* amorphous SiO2 with 4.1 OH per nm², reaction O-H* + Si(nPr)(OMe)3 → O-Si(nPr)(OMe)2* + MeOH (Si(nPr)(OMe)3 = trimethoxy(propyl)silane), 1.45 nm² cell, gas at 10 Pa: transition-state theory on ωB97M-V//r2SCAN+rVV10 (remark: r2SCAN+rVV10 missed its lab check on sticking probabilities; one patch of a glass that a learned potential made; the slab has a lower form) log10 of the net rate per site in s⁻¹, ignoring competing reactions (150 °C) -5.0, log10 of the net rate per site in s⁻¹, ignoring competing reactions (250 °C) -4.6, log10 of the net rate per site in s⁻¹, ignoring competing reactions (350 °C) -4.6, log10 of the net rate per site in s⁻¹, ignoring competing reactions (450 °C) -4.6
* amorphous Ta2O5 with 4.7 OH/nm², reaction [C2H3O2]H* + HfCl4 → [C2H3O2]HfCl3* + HCl at a full inhibitor layer of acetic acid (bound by AcOH + OH* → C2H3O2* + H2O; 3.9 per nm²), 1.27 nm² supercell, gas pressure 10 Pa: transition-state theory on optB88-vdW//r2SCAN+rVV10 (remark: not checked against measurements; an unconfirmed saddle; one patch of a glass that a learned potential made; the slab has a lower form; with estimated vibrations) log10 of the net rate per site in s⁻¹, ignoring competing reactions (150 °C) -2.6, log10 of the net rate per site in s⁻¹, ignoring competing reactions (250 °C) 0.4, log10 of the net rate per site in s⁻¹, ignoring competing reactions (350 °C) 2.4
* hydroxylated monoclinic ZrO2 (-111) surface with a bridging OH density of 4.5 nm⁻², reaction O-H* + MoCl5 → O-MoCl4* + HCl at a full inhibitor layer of (dimethylamino)trimethylsilane (bound by SiMe3(NMe2) + H* → SiC3H9* + C2H7N; 3.0 per nm²), less one molecule per cell,, 1.33 nm² supercell, gas pressure 10 Pa: transition-state theory on rev-vdW-DF2//r2SCAN+rVV10 (remark: not checked against measurements; from a constrained structure, not a true saddle; with estimated vibrations) log10 of the net rate per site in s⁻¹, ignoring competing reactions (250 °C) 4.1, log10 of the net rate per site in s⁻¹, ignoring competing reactions (400 °C) 4.1, log10 of the net rate per site in s⁻¹, ignoring competing reactions (550 °C) 4.0
* bare Ru(0001), reaction SiMe3(NHSiMe3) → Si2C5H16N* + CH3* (SiMe3(NHSiMe3) = hexamethyldisilazane), 1.01 nm² cell, gas at 10 Pa: transition-state theory on optB88-vdW//r2SCAN+rVV10 (remark: r2SCAN+rVV10 missed its lab check on sticking probabilities; with estimated vibrations) log10 of the net rate per site in s⁻¹, ignoring competing reactions (150 °C) -0.8, log10 of the net rate per site in s⁻¹, ignoring competing reactions (250 °C) -1.2, log10 of the net rate per site in s⁻¹, ignoring competing reactions (350 °C) -1.5, log10 of the net rate per site in s⁻¹, ignoring competing reactions (450 °C) -1.7
* amorphous Al2O3 with 7.2 OH/nm², reaction PCl3 → PCl2(HO)* + Cl* (in which its P-Cl bond parts, with what it took from the surface in brackets), 1.11 nm² supercell, gas pressure 10 Pa: transition-state theory on ωB97M-V//r2SCAN+rVV10 (remark: r2SCAN+rVV10 missed its lab check on sticking probabilities; a product has no bond to the surface, and might desorb; includes a surface proton's move; no saddle was found; one patch of a glass that a learned potential made; the product can fall back, so it assumes a further step that takes 1 s; the slab has a lower form) log10 of the net rate per site in s⁻¹, ignoring competing reactions (150 °C) 3.2, log10 of the net rate per site in s⁻¹, ignoring competing reactions (250 °C) 0.2, log10 of the net rate per site in s⁻¹, ignoring competing reactions (350 °C) -1.9, log10 of the net rate per site in s⁻¹, ignoring competing reactions (450 °C) -3.3
* clean W(110), reaction MoOF4 → MoF4* + O* at a full inhibitor layer of (dimethylamino)trimethylsilane (bound by SiMe3(NMe2) → SiC5H14N* + ½ H2; 2.0 per nm²), less one molecule per cell,, 1.48 nm² supercell, gas pressure 10 Pa: transition-state theory on r2SCAN+rVV10 (remark: not checked against measurements; from a constrained structure, not a true saddle; its electronic state is in doubt; with estimated vibrations) log10 of the net rate per site in s⁻¹, ignoring competing reactions (250 °C) 4.2, log10 of the net rate per site in s⁻¹, ignoring competing reactions (400 °C) 4.2, log10 of the net rate per site in s⁻¹, ignoring competing reactions (550 °C) 4.1
* amorphous HfO2 with 6.7 OH per nm², reaction [C2H5S]* + Hf(NMe2)4 → NMe2* + [C2H5S]Hf(NMe2)3 (Hf(NMe2)4 = tetrakis(dimethylamido)hafnium) at a full inhibitor layer of ethanethiol (bound by EtSH + OH* → C2H5S* + H2O; 3.3 per nm²), 1.19 nm² cell, gas at 10 Pa: transition-state theory on optB88-vdW//r2SCAN+rVV10 (remark: not checked against measurements; from a constrained structure, not a true saddle; in the adsorbed product the ligand only bridges to the surface; one patch of a glass that a learned potential made; the products lie above the transition state; with estimated vibrations) log10 of the net rate per site in s⁻¹, ignoring competing reactions (150 °C) -6.2, log10 of the net rate per site in s⁻¹, ignoring competing reactions (250 °C) -6.5, log10 of the net rate per site in s⁻¹, ignoring competing reactions (350 °C) -6.7
* clean Mo(110), reaction MoO2Cl2 → MoO2Cl* + Cl* at a full inhibitor layer of 2,2,6,6-tetramethyl-3,5-heptanedione (enol) (bound by Hthd → C11H19O2* + ½ H2; 1.3 per nm²), 1.54 nm² supercell, gas pressure 10 Pa: transition-state theory on optB88-vdW//r2SCAN+rVV10 (remark: not checked against measurements; an upper limit; with estimated vibrations) log10 of the net rate per site in s⁻¹, ignoring competing reactions (250 °C) 4.2, log10 of the net rate per site in s⁻¹, ignoring competing reactions (400 °C) 4.2, log10 of the net rate per site in s⁻¹, ignoring competing reactions (550 °C) 4.1
* bare TiN(100), reaction [CH3O]* + Ru(tmm)(CO)3 → [CH3O]Ru(tmm)(CO)2* + CO (Ru(tmm)(CO)3 = tricarbonyl(trimethylenemethane)ruthenium) at a full inhibitor layer of trimethoxy(propyl)silane (bound by Si(nPr)(OMe)3 → SiC5H13O2* + CH3O*; 1.7 per nm²), 1.78 nm² cell, gas at 10 Pa: transition-state theory on optB88-vdW//r2SCAN+rVV10 (remark: not checked against measurements; from a constrained structure, not a true saddle; its electronic state is in doubt; the constraint may raise the top; the separated products may be too high; with estimated vibrations) log10 of the net rate per site in s⁻¹, ignoring competing reactions (150 °C) -21.6, log10 of the net rate per site in s⁻¹, ignoring competing reactions (250 °C) -17.6, log10 of the net rate per site in s⁻¹, ignoring competing reactions (350 °C) -14.8
* amorphous Si2N2O surface model with NH2, OH and NH groups at respective areal densities of 1.7, 3.4 and 3.4 nm⁻², reaction N-H* + PH2(tBu) → N-PH2* + isobutane (PH2(tBu) = (tert-butyl)phosphine), 1.18 nm² supercell, gas pressure 10 Pa: transition-state theory on optB88-vdW//r2SCAN+rVV10 (remark: r2SCAN+rVV10 missed its lab check on sticking probabilities; its edge-sharing tetrahedra may be unusually reactive; one patch of a glass that a learned potential made; the slab has a lower form; with estimated vibrations) log10 of the net rate per site in s⁻¹, ignoring competing reactions (150 °C) -30.0, log10 of the net rate per site in s⁻¹, ignoring competing reactions (250 °C) -24.4, log10 of the net rate per site in s⁻¹, ignoring competing reactions (350 °C) -20.5, log10 of the net rate per site in s⁻¹, ignoring competing reactions (450 °C) -17.7
* amorphous Si3N4 with 4.3 NH2 and 4.3 NH per nm², reaction N-H* + Ru(acac)3 → N-Ru(acac)2* + Hacac (Ru(acac)3 = tris(acetylacetonato)ruthenium) at a full inhibitor layer of acetic acid (bound by AcOH + NH2* → C2H3O2* + NH3; 4.3 per nm²), 1.16 nm² cell, gas at 10 Pa: transition-state theory on HSE06-D3(BJ)//r2SCAN+rVV10 (remark: not checked against measurements; crowded by its periodic images; from a constrained structure, not a true saddle; its edge-sharing tetrahedra may be unusually reactive; one patch of a glass that a learned potential made; the final products' energy is unknown; the slab has a lower form; with estimated vibrations) log10 of the net rate per site in s⁻¹, ignoring competing reactions (150 °C) -43.3, log10 of the net rate per site in s⁻¹, ignoring competing reactions (250 °C) -35.7, log10 of the net rate per site in s⁻¹, ignoring competing reactions (350 °C) -30.6
* bare Cu(111), reaction Ru(dmbd)(CO)3 → Ru(dmbd)(CO)2* + CO* (Ru(dmbd)(CO)3 = tricarbonyl(2,3-dimethylbutadiene)ruthenium) at a full inhibitor layer of acetylacetone (enol) (bound by Hacac → C5H7O2* + ½ H2; 2.7 per nm²), 1.48 nm² cell, gas at 10 Pa: transition-state theory on rev-vdW-DF2//r2SCAN+rVV10 (remark: not checked against measurements; the inhibitors move aside, over an unknown barrier; the product can fall back, so it assumes a further step that takes 1 s; with estimated vibrations) log10 of the net rate per site in s⁻¹, ignoring competing reactions (150 °C) -27.5, log10 of the net rate per site in s⁻¹, ignoring competing reactions (250 °C) -25.4, log10 of the net rate per site in s⁻¹, ignoring competing reactions (350 °C) -24.0
* (0001) surface of wurtzite CoO bearing 5.7 bridging OH groups per square nanometre, representing cobalt native oxide, reaction [C4H9S]* + Hf(NMe2)4 → NMe2* + [C4H9S]Hf(NMe2)3 (Hf(NMe2)4 = tetrakis(dimethylamido)hafnium) at a full inhibitor layer of butanethiol (bound by BuSH + OH* → C4H9S* + H2O; 5.7 per nm²), 1.40 nm² supercell, gas pressure 10 Pa: transition-state theory on HSE06-D3(BJ)//r2SCAN+rVV10 (remark: not checked against measurements; from a constrained structure, not a true saddle; the final products' energy is unknown; with estimated vibrations) log10 of the net rate per site in s⁻¹, ignoring competing reactions (150 °C) -93.6, log10 of the net rate per site in s⁻¹, ignoring competing reactions (250 °C) -76.8, log10 of the net rate per site in s⁻¹, ignoring competing reactions (350 °C) -65.3